Simulation summary

Task: estimate the r²SCAN result for Ca<sub>2</sub>CoRu<sub>3</sub>B<sub>4</sub> in #5.
Answer: density 5.82 g/cm^3, energy above the lowest-energy combination of other phases 21 meV/atom, cohesive energy 5.62 eV atom⁻¹ and D(E<sub>F</sub>) 0.50 per eV per atom

Task: estimate the r2SCAN+rVV10 result for a (10-2)-oriented surface of Bi<sub>3</sub>SbS<sub>6</sub> in #11.
Answer: E<sub>vac</sub> − E<sub>VBM</sub> 5.47 eV

Q: What does r2SCAN+rVV10 give for hexagonal InGaO<sub>3</sub> in #194?
A: The total magnetic moment per atom is 0.00 Bohr magnetons per atom.

Task: estimate the r²SCAN result for a (10-10)-oriented surface of barium orthothiophosphate in #164.
Answer: surface energy per unit area 0.32 J m⁻²

Q: What does r²SCAN give for Mn<sub>2</sub>Pb in #63?
A: The density is 9.04 g/cm^3, the energy above the lowest-energy combination of other phases is 179 meV/atom, the cohesive energy is 2.91 eV atom⁻¹ and the D(E<sub>F</sub>) is 0.45 per eV per atom.

Task: estimate the HSE result for Bi<sub>2</sub>FeO<sub>6</sub> in #15.
Answer: calculated band gap E<sub>g</sub> 1.89 eV

Q: What does r2SCAN+rVV10 give for a (100)-oriented surface of CuScSe<sub>2</sub> in #122?
A: The surface energy per unit area is 0.47 J m⁻².

Q: What does r²SCAN give for Fe<sub>6</sub>CoGe in #166?
A: The formation energy per atom is -0.09 eV atom⁻¹.

Q: What does PBEsol+DMFT at 600 K, paramagnetic give for CoPt<sub>3</sub>O<sub>6</sub> in #65?
A: The maximum instantaneous local moment along a single axis (DMFT) is 2.93 Bohr magnetons, the largest screened local moment along one axis from paramagnetic DMFT is 2.91 Bohr magnetons and the paramagnetic DFT+DMFT gap is 0.4 eV.

Q: What does r²SCAN give for a (001)-oriented surface of Co<sub>2</sub>GeP in #31 (no spin)?
A: The surface energy per unit area is 1.99 J m⁻².

Q: What does HSE06+D3 give for Zn2TeS in P-4m2?
A: The calculated band gap E<sub>g</sub> is 1.95 eV.
In the lab, ZnS0.5Te0.5 (alloy) shows a band gap of 2.36 eV.

Q: What does r2SCANh give for tetragonal copper chromite in #141?
A: The r2SCANh band gap is 1.31 eV and the minimum direct gap minus fundamental gap from r2SCANh is 0.14 eV.